Computed values

F⁻ + NbFCl2⁺ ion-pair channel of gas-phase NbF2Cl2 under electron impact by r2SCAN-D4//ωB97X-D3(BJ) (remark: not checked against measurements) -> 0 K thermochemical threshold energy 10.44 eV
gas-phase dissociative ionization e⁻ + Hf(OMe)4 → Hf(OMe)3⁺ + OCH3 + 2 e⁻ by ωB97M-V//ωB97X-D3(BJ) (remark: not checked against measurements) -> 0 K thermochemical threshold energy 11.02 eV
EI fragmentation SnO(OH) + e⁻ → [OH]⁺ + SnO + 2e⁻ (gas phase) by PBE0-D3(BJ)//ωB97X-D3(BJ) (remark: not checked against measurements) -> 0 K thermochemical threshold energy 14.95 eV
free-electron attachment to gas-phase Al(OH2) producing the atomic aluminum anion and neutral H2O by CCSD(T)//ωB97X-D3(BJ) (remark: not checked against measurements; a structure keeps a stray imaginary mode; the neutral has a lower form) -> 0 K thermochemical threshold energy -0.12 eV
the gas-phase dissociative ionization e⁻ + SeOCl2 → SeCl2⁺ + O + 2 e⁻ by ωB97M-V//ωB97X-D3(BJ) (remark: not checked against measurements) -> 0 K thermochemical threshold energy 12.78 eV
gas-phase dissociative ionization e⁻ + Si(iPr)Cl2 → Si(iPr)Cl + Cl⁺ + 2 e⁻ by CCSD(T)//ωB97X-D3(BJ) (remark: not checked against measurements) -> 0 K thermochemical threshold energy 16.26 eV
reaction WFCl4(g) + e⁻ → WFCl3⁻(g) + Cl(g) by ωB97M-V//ωB97X-D3(BJ) (remark: not checked against measurements) -> 0 K thermochemical threshold energy 0.65 eV
gas-phase dissociative ionization e⁻ + BH2(SMe) → BH2 + SMe⁺ + 2 e⁻ by CCSD(T)//ωB97X-D3(BJ) (remark: not checked against measurements) -> 0 K thermochemical threshold energy 13.97 eV
electron-induced loss of a singly charged chlorine cation from gas-phase RuCl(CO)3 leaving neutral Ru(CO)3 and 2 free electrons by CCSD(T)//ωB97X-D3(BJ) (remark: not checked against measurements) -> 0 K thermochemical threshold energy 16.33 eV
the gas-phase dissociative electron attachment e⁻ + WOS2 → WOS⁻ + S by CCSD(T)//ωB97X-D3(BJ) (remark: not checked against measurements; some of this molecule's thresholds have a large triples correction) -> 0 K thermochemical threshold energy 2.43 eV
electron-induced loss of a singly charged hydrogen cation from gas-phase GaH(NH2) leaving neutral Ga(NH2) and 2 free electrons by PBE0-D3(BJ)//ωB97X-D3(BJ) (remark: not checked against measurements) -> 0 K thermochemical threshold energy 14.94 eV
F⁻ + BF(OH2)⁺ ion-pair channel of gas-phase BF2(OH2) under electron impact by B2GP-PLYP-D3(BJ)//ωB97X-D3(BJ) (remark: not checked against measurements) -> 0 K thermochemical threshold energy 9.58 eV
fragmentation of a free Fe(CO) molecule into CO⁺ + Fe⁻ by inelastic electron scattering by ωB97M-V//ωB97X-D3(BJ) (remark: not checked against measurements; a ground state's spin is unsure; the neutral has a lower form) -> 0 K thermochemical threshold energy 14.01 eV
F⁻ + SiH2⁺ ion-pair channel of gas-phase SiH2F under electron impact by ωB97M-V//ωB97X-D3(BJ) (remark: not checked against measurements) -> 0 K thermochemical threshold energy 10.96 eV
gas-phase dissociative ionization e⁻ + HNEtMe → CH2NHMe⁺ + CH3 + 2 e⁻, parent molecule: ethylmethylamine by B2GP-PLYP-D3(BJ)//ωB97X-D3(BJ) (remark: this method's mean absolute error is over its lab check's limit) -> 0 K thermochemical threshold energy 9.13 eV
gas-phase ion-pair formation e⁻ + BHMe → BH⁻ + CH3⁺ + e⁻ by B2GP-PLYP-D3(BJ)//ωB97X-D3(BJ) (remark: not checked against measurements) -> 0 K thermochemical threshold energy 13.27 eV